First-principles data

formula	space group	case	method	remark	result
clean (10-10) surface of AlN	-	F atom (bonded to Al of the surface) of reacted SiF4 (split into F3Si (on Al and N) and F (on Al)), coverage 1.08 × 10¹⁴ cm⁻²	PBEsol ΔSCF on r2SCAN+rVV10 geometries	not checked against measurements; other products may be lower	F 1s binding energy minus that of F bonded to Si in gaseous SiF4 -4.54 eV
bare Rh(111)	-	F atom (bonded to 2 Rh of the surface) of reacted NF3 (split into N (on Rh) and 3 × F (on Rh)), coverage 1.01 per nm²	PBEsol ΔSCF on r2SCAN+rVV10 geometries	not checked against measurements; other products may be lower	chemical shift of the fluorine 1s binding energy relative to fluorine bonded to nitrogen in NF3 vapour, corrected by adding the work function of the adsorbate-free surface -6.89 eV
a-Al2O3 with F coverage of 7.2 nm⁻²	-	F atom (bonded to Si, and to Al of the surface; F-Si 1.81 Å, F-surface Al 1.76 Å; one of 2 alike) of intact adsorbed SiF4, coverage 0.90 × 10¹⁴ cm⁻²	HSE06 ΔSCF on r2SCAN+rVV10 geometries	not checked against measurements; one small patch, and a learned potential made the glass; the surface is metastable, as it has a lower form; at best metastable, as a reacted form is lower; a bond of the surface opens	F 1s binding energy minus that of F bonded to Si in gaseous SiF4 -0.48 eV
hydroxylated m-HfO2(-111) with terminal and bridging OH coverages of 2.3 and 2.3 nm⁻²	-	F atom (bonded to S, and to Hf of the surface) of intact adsorbed SF6, coverage 0.76 × 10¹⁴ cm⁻²	PBEsol ΔSCF on r2SCAN+rVV10 geometries	not checked against measurements; less sure, as electrons probably drifted into a level that the hole pulls down	F 1s binding energy minus that of F bonded to S in gaseous SF6 -1.15 eV
clean Ru(0001)	-	F atom (bonded to Mo) of intact adsorbed MoF6, coverage 0.99 × 10¹⁴ cm⁻²	r2SCAN ΔSCF on r2SCAN+rVV10 geometries	not checked against measurements; at best metastable, as a reacted form is lower	chemical shift of the fluorine 1s binding energy relative to fluorine bonded to molybdenum in MoF6 vapour, corrected by adding the work function of the adsorbate-free surface -5.31 eV; initial-state F 1s chemical shift referenced to Mo-bonded F in the free MoF6 molecule, after adding the surface's pre-adsorption work function -2.65 eV; final-state relaxation contribution to the F 1s chemical shift from fluorine bonded to molybdenum in the free MoF6 molecule, vacuum-referenced by adding the adsorbate-free surface's work function -2.66 eV
clean (110) surface of NiAl	-	F atom (bonded to C) of intact adsorbed CF, coverage 1.08 × 10¹⁴ cm⁻²	RPBE ΔSCF on r2SCAN+rVV10 geometries	not checked against measurements; at best metastable, as a reacted form is lower	chemical shift of the fluorine 1s binding energy relative to fluorine bonded to hydrogen in HF vapour, corrected by adding the work function of the adsorbate-free surface -4.79 eV
bare Si(100), with buckled dimers (p(2×2))	-	F atom (in F3S; bonded to S; F-S 1.75 Å; one of 2 alike) of reacted SF6 (split into F3S (on Si) and 3 × F (on Si)), coverage 0.85 per nm²	HSE06 ΔSCF on r2SCAN+rVV10 geometries	not checked against measurements; other products may be lower	F 1s binding energy minus that of F bonded to S in gaseous SF6 -5.72 eV
α-cristobalite SiO2(101) with 2.4 OSiMe3 and 2.4 OH per nm²	-	F atom (in C4F6; bonded to C; F-C 1.38 Å; one of 3 alike) of reacted hexafluorobutadiene (turned into C5H3F6 (with CH3 from the slab, on Si)), coverage 0.61 per nm²	PBEsol ΔSCF on r2SCAN+rVV10 geometries	not checked against measurements; one of several forms of this termination; other products may be lower	ΔEb(F 1s) relative to the C-bound F site in an isolated C4F6 molecule (1.31 Å from its non-H neighbor) -3.12 eV
clean W(110)	-	F atom (bonded to Si, and to W of the surface; F-Si 1.84 Å, F-surface W 2.12 Å; one of 2 alike) of intact adsorbed SiF4, coverage 0.88 × 10¹⁴ cm⁻²	PBEsol ΔSCF on r2SCAN+rVV10 geometries	not checked against measurements; partly dissociated, with a bond stretched by over 18%; at best metastable, as a reacted form is lower	chemical shift of the fluorine 1s binding energy relative to fluorine bonded to silicon in SiF4 vapour, corrected by adding the work function of the adsorbate-free surface -4.77 eV
amorphous Si3N4 with NH2 and NH surface densities of 4.3 and 4.3 nm⁻², respectively	-	F atom (in F5Mo; bonded to Mo; F-Mo 1.88 Å; one of 4 alike) of reacted MoF6 (split into F5Mo (on N) and F (on Si)), coverage 0.86 × 10¹⁴ cm⁻²	PBEsol ΔSCF on r2SCAN+rVV10 geometries	not checked against measurements; one small patch, and a learned potential made the glass; the surface is metastable, as it has a lower form; other products may be lower	F 1s binding energy minus that of F bonded to Mo in gaseous MoF6 -4.31 eV
clean Ir(111)	-	F atom (in F3S; bonded to S; one of 3 alike) of reacted SF4 (split into F3S (on Ir) and F (on Ir)), coverage 0.98 × 10¹⁴ cm⁻²	r2SCAN ΔSCF on r2SCAN+rVV10 geometries	not checked against measurements; other products may be lower	chemical shift ΔEb of the F 1s photoelectron line against its mean position for the different S-bonded F atoms in SF4 vapour, on adding the substrate's work function before adsorption -4.23 eV; initial-state part of the F 1s shift (relative to F bonded to S in gaseous SF4, the mean over its unlike such atoms, after adding the adsorbate-free surface's work function) -0.85 eV; final-state (screening) part of the F 1s shift (relative to F bonded to S in gaseous SF4, the mean over its unlike such atoms, after adding the adsorbate-free surface's work function) -3.38 eV
clean (110) surface of RuAl	-	F atom (bonded to Mo, and to Al of the surface; F-Mo 2.26 Å, F-surface Al 1.81 Å; one of 2 alike) of intact adsorbed MoF6, coverage 1.00 × 10¹⁴ cm⁻²	PBEsol ΔSCF on r2SCAN+rVV10 geometries	not checked against measurements; partly dissociated, with a bond stretched by over 18%; at best metastable, as a reacted form is lower	chemical shift of the fluorine 1s binding energy relative to fluorine bonded to molybdenum in MoF6 vapour, corrected by adding the work function of the adsorbate-free surface -4.02 eV
Mo(110) with one threefold-site O atom per two top-layer Mo atoms (2×1 periodicity)	-	F atom (bonded to W; one of 4 alike) of intact adsorbed WF6, coverage 0.89 × 10¹⁴ cm⁻²	r2SCAN ΔSCF on r2SCAN+rVV10 geometries	not checked against measurements	chemical shift of the fluorine 1s binding energy relative to fluorine bonded to tungsten in WF6 vapour, corrected by adding the work function of the adsorbate-free surface -3.98 eV; initial-state F 1s chemical shift referenced to W-bonded F in the free WF6 molecule, after adding the surface's pre-adsorption work function -1.26 eV; final-state relaxation contribution to the F 1s chemical shift from fluorine bonded to tungsten in the free WF6 molecule, vacuum-referenced by adding the adsorbate-free surface's work function -2.72 eV
amorphous InGaZnO4 with 6.9 OH per nm²	-	F atom (bonded to Ga of the surface; accepting an H bond from O) of reacted F2 (split into F (on Ga and Zn) and F (on Ga)), coverage 0.86 per nm²	PBEsol ΔSCF on r2SCAN+rVV10 geometries	not checked against measurements; one small patch, and a learned potential made the glass; the surface is metastable, as it has a lower form; other products may be lower	F 1s binding energy shift relative to F bonded to F in gas-phase F2 -7.98 eV
clean Co(0001)	-	F atom (in F5Mo; bonded to Mo) of reacted MoF6 (split into F5Mo (on Co) and F (on Co)), coverage 1.19 × 10¹⁴ cm⁻²	RPBE ΔSCF on r2SCAN+rVV10 geometries	not checked against measurements; other products may be lower	chemical shift of the fluorine 1s binding energy relative to fluorine bonded to molybdenum in MoF6 vapour, corrected by adding the work function of the adsorbate-free surface -4.52 eV
TiN(111), with a full layer of O in the places of the next N, and H on one O in three	-	F atom (in HF, which has no bond to the surface; bonded to H; donating an H bond to O) of reacted hexafluorobutadiene (split into C4HF5 (with H from the slab, with no bond to the surface) and HF (with H from the slab, with no bond to the surface)), coverage 1.08 per nm²	PBEsol ΔSCF on r2SCAN+rVV10 geometries	not checked against measurements; an idealized termination; other products may be lower	ΔEB(F 1s) vs. C4F6(g) (F bound to C, 1.35 Å from its heavy neighbor) after adding the work function Φ of the adsorbate-free surface -4.89 eV
ordered Hf0.5Zr0.5O2	Pc	H in an interstitial position complexed with O-site F (H_i–F_O), polar orthorhombic phase, Hf and Zr in alternate (001) planes, charge 0, on the O site with 2 Zr at 2.04 to 2.16 Å and 1 Hf at 2.13 Å, atom: F with 2 Hf at 2.13 to 2.75 Å, 2 Zr at 2.15 to 2.52 Å and 6 O at 2.47 to 2.71 Å, part of the defect	HSE06 ΔSCF on r2SCAN geometries	such values missed their lab check, which had only other elements	F 1s XPS chemical shift vs. F on the O site (q = +1) -0.59 eV
clean C54-TiSi2(001)	-	F atom (in F3S; bonded to S; F-S 1.73 Å) of reacted SF6 (split into F3S (on Si) and 3 × F (on Ti)), coverage 0.64 × 10¹⁴ cm⁻²	PBEsol ΔSCF on r2SCAN+rVV10 geometries	not checked against measurements; the thin slab distorts; the surface is metastable, as it has a lower form; other products may be lower; a charge-transfer final state, so the main line may lie higher	chemical shift of the fluorine 1s binding energy relative to fluorine bonded to sulfur in SF6 vapour, corrected by adding the work function of the adsorbate-free surface -7.27 eV
wurtzite GaN	P63mc	F in an interstitial position complexed with Ga-site Ge (F_i–Ge_Ga), charge 0, atom: F with 1 Ge at 1.95 Å, 2 Ga at 1.99 Å and 6 N at 2.28 to 2.42 Å, part of the defect	PBEsol ΔSCF on r2SCAN geometries	such values missed their lab check, which had only other elements	F 1s XPS chemical shift vs. F on the N site (q = +2) -2.55 eV
clean Cu(111)	-	F atom (bonded to N; one of 2 alike) of intact adsorbed NF2, coverage 1.14 × 10¹⁴ cm⁻²	PBEsol ΔSCF on r2SCAN+rVV10 geometries	not checked against measurements	chemical shift of the fluorine 1s binding energy relative to fluorine bonded to hydrogen in HF vapour, corrected by adding the work function of the adsorbate-free surface -4.91 eV
bare cubic TaN(100), distorted	-	F atom (in F6Mo; bonded to Mo; one of 2 alike) of reacted MoF6 (split into F5Mo (on N and Ta) and F (on Ta)), coverage 0.65 per nm²	RPBE ΔSCF on r2SCAN+rVV10 geometries	not checked against measurements; the thin slab distorts; the surface is metastable, as it has a lower form; the slab is probably too thin, so it may be 0.4 eV off; other products may be lower	chemical shift of the fluorine 1s binding energy relative to fluorine bonded to molybdenum in MoF6 vapour, corrected by adding the work function of the adsorbate-free surface -6.20 eV
clean m-ZrO2(-111)	-	F atom (bonded to Zr of the surface; one of 2 alike) of reacted NF3 (split into NO (with O from the slab, with no bond to the surface) and 3 × F (on Zr)), coverage 0.75 × 10¹⁴ cm⁻²	PBEsol ΔSCF on r2SCAN+rVV10 geometries	not checked against measurements; other products may be lower	F 1s binding energy minus that of F bonded to N in gaseous NF3 -5.40 eV
bare CoSi2(111), ending in a Si-Co-Si trilayer	-	F atom (bonded to C; one of 3 alike) of intact adsorbed CF3COOH, coverage 0.91 per nm²	PBEsol ΔSCF on r2SCAN+rVV10 geometries	not checked against measurements; at best metastable, as a reacted form is lower	chemical shift of the fluorine 1s binding energy relative to fluorine bonded to carbon in CF3COOH vapour, corrected by adding the work function of the adsorbate-free surface -1.52 eV